First-principles data

Compound & Symmetry & System & Method & Remark & Result \\
\hline
potassium uranate & Cmmm, no. 65 & Nb on the U site, with 12.5% niobium & GGA-PBEsol & - & a-axis length 7.889 Å; lattice parameter b 10.61 Å; unit cell dimension c 3.471 Å; average distance from the dopant site to its 6 nearest neighbors 2.023 Å; ΔV/V (per-atom volumes) -1.041 % \\
Hf2CSb & R-3m & (11-20) surface, 5.1 Å film & SOGGA & - & D(E) averaged from about 0.2 eV below to about 0.2 eV above EF 0.747 states/eV per atom \\
InGa4AsSb4 & Cm & - & HSE & - & calculated maximum bandgap in the neighbourhood of the Fermi energy 0.672 eV; calculated energy gap between occupied and unoccupied states 0.672 eV \\
Ga8Te5S3 & Pm, no. 6 & - & r²SCAN+D3(BJ) & - & formation energy per atom -0.53 eV/atom \\
MgHgZnS3 & C2, no. 5 & Au on the Hg site, 1 out of 5 & evGW0@r²SCAN & - & calculated maximum bandgap in the neighbourhood of the Fermi energy 0.993 eV \\
NiSbTe & P213 & (001) surface, 6.3 Å film & PBEsol+DMFT & - & largest local d moment surviving at long times in the paramagnet 0.176 μB; max. d-shell μ_inst 0.993 μB; quasiparticle mass renormalisation 1.249 \\
YScAgCu & P4mm, no. 99 & - & DFT-LDA & doubtful: it includes the strain energy of another functional's geometry & formation energy per atom -0.26 eV/atom \\
Al2B3P4As & R3m, no. 160 & (11-20) face, film thickness 3.5 Å & MACE-MPA-0 (machine-learned potential) & - & specific surface energy 0.51 J m⁻² \\
Mg3Pt3Al2 & P6_3/mcm, no. 193 & Pb on the Mg site, 1 out of 12 & r²SCAN & - & a-axis length 7.626 Å; unit cell dimension c 5.269 Å; average distance from the dopant site to its 15 nearest neighbors 3.150 Å; ΔV/V (per-atom volumes) 1.143 % \\
WSnS2Se2 & Cm, no. 8 & isolated sheet, layer count 3 & HISS & - & calculated electronic band gap 0.00 eV \\
Sr2Pt4Ga3As & C222, no. 21 & neutral Ga vacancy (5-fold site), 30-site supercell, all Δμ = 0 relative to the elemental phases & r²SCAN+SOC & doubtful: it includes the strain energy of another functional's geometry & formation energy 2.07 eV \\
SrAu6Ge & R-3m, no. 166 & (11-20) face, film thickness 17.1 Å & GGA-PBEsol & - & D(E) averaged from about 0.2 eV below to about 0.2 eV above EF 0.301 states/eV per atom \\
HfZrAsP & P-6m2 & neutral Hf-on-Zr antisite, 32-atom cell & HSE & - & D(E) averaged from about 0.4 eV below to about 0.4 eV above EF 0.233 states/eV per atom \\
Ti2WCu & P4/mmm & (110) surface, 8.9 Å film & WC & - & D(E) averaged from about 0.2 eV below to about 0.2 eV above EF 1.069 states/eV per atom \\
In3GaSe2S2 & Pm, no. 6 & isolated sheet, 1L & r²SCAN+D3(BJ) & - & cleavage energy 0.25 J m⁻² \\
Ir4Cu3Ni & Fmm2, no. 42 & - & r²SCAN & - & average volume per atom 13.0 Å3/atom \\